Computed values

Task: estimate the optB86b-vdW result for GeSbSe2I (C2/m).
Answer: magnetization M 0.00 μB/atom

Task: estimate the DFT (PBE) result for Mn2Fe4Ir3Pt3 (P4/mmm, #123).
Answer: largest atomic magnetic moment 3.57 Bohr magnetons, magnetisation μ0M 0.00 T, absolute DOS spin polarization at EF 0.0 % and min(E_non-FM) − EFM -230 meV per magnetic atom

Task: estimate the DFT (r2SCAN) result for YMn2Co3 (P6/mmm).
Answer: ΔEf -0.08 eV/atom

Q: What does r2SCAN+U+rVV10 give for CsFeTiO4 (F-43m, #216)?
A: The volume per atom is 21.6 Å3/atom.

Task: estimate the hybrid DFT (HSE06) result for Li2PbGeS4 (I-42m).
Answer: calculated energy band gap 3.05 eV
In experiments on Li2PbGeS4 (I-42m), the band gap is 2.41 eV (tetragonal).

Q: What does DFT (r2SCAN) give for NdCuW2O8 (P-1, #2)?
A: The volume per atom is 13.6 Å3/atom.

Q: What does DFT (r2SCAN) give for SrPd2Bi2 (I4/mmm, #139)?
A: The magnetization M is 0.00 μB/atom.

Q: What does DFT (r2SCAN) give for Rh3Be2Si (P-3m1, #164)?
A: The crystal density is 8.77 g/cc, the energy relative to the most stable decomposition products is -29 meV atom⁻¹, the cohesive energy Ec is 5.63 eV/atom and the total DOS at the Fermi energy is 0.16 per eV per atom.